DFT results

hydroxylated monoclinic ZrO2(-111) surface (4.5 bridging OH/nm²), surface Zr atom (bonded to 6 O, and to O of the adsorbate; 1.6 Å below the adsorbate-free surface's top heavy atom) beside adsorbed atomic O, coverage = 0.75/nm2
functional: r2SCAN+rVV10
remark: a bond of the surface opens
min. Zr-O bond distance: 2.00 Å
largest bond length d(Zr–O): 2.43 Å
Zr–O bond length to the adsorbate: 2.26 Å